Calculated properties

We ran r2SCAN+rVV10 on C2H5N9Te (P2_1/c) and found that its mean Bader charge (C) is -0.17 e, its mean Bader charge (H) is 0.06 e, its mean Bader charge (N) is -0.20 e and its mean Bader charge (Te) is 1.80 e.

When LaPdPtZn2 (Imm2) is calculated with r2SCAN, the mean Bader charge (La) is 1.58 e, the mean Bader charge (Pd) is -0.57 e, the mean Bader charge (Pt) is -1.22 e and the mean Bader charge (Zn) is 0.10 e.

When Cs3 F9 Pu1 Rb2 (P-3m1) is calculated with r2SCAN+U, the mean Bader charge (Cs) is 0.91 e, the mean Bader charge (Rb) is 0.89 e, the mean Bader charge (Pu) is 2.72 e and the mean Bader charge (F) is -0.81 e.

When Sr2CeThN4 (P2/m) is calculated with r2SCAN, the mean Bader charge (Sr) is 1.44 e, the mean Bader charge (Ce) is 1.99 e, the mean Bader charge (Th) is 2.34 e and the mean Bader charge (N) is -1.80 e.